First-principles data

HSE predicts that Zn-for-Ga substitution at the Pd/GaAs interface, Pd(001) on GaAs(001) (1.56×10¹⁴ atoms/cm²) (remark: a coarse k-mesh; an idealized interface; the same calculation in r2SCAN failed its lab check on Si and Ge) has a change in n-type Schottky barrier height (doped − undoped) of 0.38 eV.
r²SCAN gives substitutional C on the Si site at the C54-TiSi2(010)/Si(001) interface (0.67×10¹⁴ atoms/cm²) (remark: another sort of site lies lower; an idealized interface; this method failed its lab check) a change in n-type Schottky barrier height (doped − undoped) of 0.03 eV.
HSE predicts that Si substituting for Ge at the Y3Ge5(0001)/Ge(111) interface (1.2×10¹⁴ atoms/cm²) (remark: a coarse k-mesh; an idealized interface; the same calculation in r2SCAN failed its lab check) has a change in n-type Schottky barrier height (doped − undoped) of 0.00 eV.
r²SCAN gives Sb substituting for Ge at the TiGe2(010)/Ge(001) interface (1.24×10¹⁴ atoms/cm²) (remark: the Fermi level reaches a band edge; an idealized interface; this method failed its lab check) a change in n-type Schottky barrier height (doped − undoped) of -0.05 eV.